Simulation summary

| crystal | space group | case | method | remark | result |
|---|---|---|---|---|---|
| tetragonal PtRh4Ti5(1 1 0) | P4/mmm, No. 123 | 6.1 Å thick layer | HSE06 | doubtful: it includes the strain energy of another functional's geometry | surface energy per unit area 2.03 J/m2 |
| orthorhombic Ga2Ag3Au8(1 1 0) | Cmmm, No. 65 | 7.0 Å thick layer | PBEsol | - | work function φ 4.78 eV |
| rhombohedral ordered Zr0.25Ti0.75Se2 | R-3m, No. 166 | - | rVV10 | - | average volume per atom 24.1 Å3/atom |
| tetragonal Ni2Pd3CoFe6 | P4mm, No. 99 | - | PET-OMat-S (machine-learned potential) | - | heat of formation -0.03 eV atom⁻¹ |
| orthorhombic YAsSe(0 1 0) | Pnma, No. 62 | 9.6 Å thick layer | PBEsol | - | surface energy per unit area 1.29 J/m2 |
| triclinic Sn8Au7AgSb8 | P1, No. 1 | - | r2SCAN | doubtful: it includes the strain energy of another functional's geometry | heat of formation -0.08 eV atom⁻¹ |
| C14 ReBe2(10-10) | - | 7.5 Å thick layer | PBEsol | - | work function φ 4.65 eV |
| Bi2Te3-type In2Te3 | R-3m, No. 166 | indium-site gold (AuIn), doped with 7.14% gold | LDA | - | D(E) averaged from about 0.4 eV below to about 0.4 eV above EF 0.423 states/eV per atom |
| TaW2MoN4 | P-6m2 | - | r2SCAN | - | D(E) averaged from about 0.4 eV below to about 0.4 eV above EF 0.300 states/eV per atom |
| monoclinic Sn4ZrS10 | C2/m, No. 12 | 2D sheet, 2-layer | HSE06+D3(BJ) | - | ionization energy 7.30 eV |
| orthorhombic AuCaSr2(1 1 0) | Pnma, No. 62 | 9.4 Å thick layer | PBEsol | - | work function φ 2.69 eV |
| hexagonal TaMo2TiS8 | P-6m2, No. 187 | - | MS1 | doubtful: it includes the strain energy of another functional's geometry | heat of formation -0.95 eV atom⁻¹ |
| monoclinic ZnBe2Te3 | Cc, No. 9 | - | r2SCAN | - | average volume per atom 24.5 Å3/atom |
| HMnCl3 | - | 2D sheet | r2SCAN+rVV10 | - | max. atomic spin moment ms 4.544 μ_B |
| monoclinic ZnHgCd4Te6 | Cm, No. 8 | neutral zinc-on-cadmium antisite defect (ZnCd) (site 2 of 4), pure-element reservoirs, 36-atom supercell | r2SCAN+D3(BJ)-ATM | - | E_f 0.08 eV |
| trigonal Al3N2As | P3m1, No. 156 | neutral arsenic-site vacancy (VAs) (site 2 of 2), 48-atom host supercell | PBEsol | - | D(E) averaged from about 0.4 eV below to about 0.4 eV above EF 0.123 states/eV per atom |
| triclinic Al3CaGe | P1, No. 1 | neutral aluminum-site vacancy (VAl) (site 1 of 3), 25-atom host supercell | PBEsol | - | D(E) averaged from about 0.4 eV below to about 0.4 eV above EF 0.406 states/eV per atom |
| T′-CuLa2O4 | - | lanthanum-site cadmium (CdLa), 1-in-10 replacement | PBEsol+DMFT | - | max. long-lived d moment (PM state) 0.020 μ_B; largest equal-time local magnetic moment of any d shell 0.460 μ_B |
| tetragonal VY2AsO8 | I-4m2, No. 119 | - | rSCAN | - | theoretical band gap 3.90 eV |
| hexagonal SnAlMn4C2 | P-6m2, No. 187 | neutral aluminum-site vacancy (VAl), pure-element reservoirs, 32-atom supercell | r2SCAN+rVV10 | not the ground state | E_f 2.34 eV |
| cubic Ag4TeO4S | P2_13, No. 198 | - | PBEsol | - | heat of formation -0.67 eV atom⁻¹ |
| Cs3IrO4 | I4/mmm | Ru substituting for Ir, 1 in 4 | PBEsol | - | substitution energy E_sub 0.01 eV |
| ZrNi4In | F-43m | Cd substituting for In, 1 in 4 | r2SCAN | - | D(E) averaged from about 0.4 eV below to about 0.4 eV above EF 0.780 states/eV per atom |
| FeCo3Al4 | P4/mmm | Pd substituting for Co (site 2 of 2), 1 in 12 | PBEsol+DMFT | - | max. long-lived d moment (PM state) 0.444 μ_B; largest equal-time local magnetic moment of any d shell 1.668 μ_B |